- orthorhombic Ti2SiGe [Pmmm, #47]: TPSS DOS near EF (about ±0.2 eV) 0.573 states/eV per atom
- TiRu2In [P4/mmm]: PBE DOS near EF (about ±0.2 eV) 0.716 states/eV per atom, average band velocity magnitude at EF 3.099 10⁵ m/s
- rhombohedral TaNbC2 [R-3m, #166]: PBE DOS near EF (about ±0.2 eV) 0.341 states/eV per atom, average band velocity magnitude at EF 7.489 10⁵ m/s
- tetragonal LaLiGa3 [I-4m2, #119]: PBEsol DOS near EF (about ±0.2 eV) 0.300 states/eV per atom